1. Pd4Au3Ga (I4/mmm): r2SCAN electrons per atom (filled shells, Ga 4p) 2.0, band centre from the Fermi level (filled shells, Ga 4p) -4.16 eV
2. orthorhombic RhCa7N6 (Ibam, no. 72): r2SCAN distance to the next valence band of its spin 0.00 eV
3. trigonal Ga2In2Au4Ca3 (P-3m1, no. 164): r2SCAN bulk modulus 62 GPa
4. orthorhombic SnCu5Ni6 (Cmmm, no. 65): r2SCAN net moment 0.04 μB/atom